Computed values

formula, space group, theory, remark, E_f [eV/atom]
BaO₆PdSb, P312, HSE06, -, -1.2
Pt₃SSe₂Te₃, R3, r2SCAN+D3(BJ), -, -0.4
Ag₂CuSbTe₄, I4̄2m, PBEsol, -, 0.0
Au₂NiSc₃, P4/mmm, MS0, doubtful: it includes the strain energy of another functional's geometry, -0.8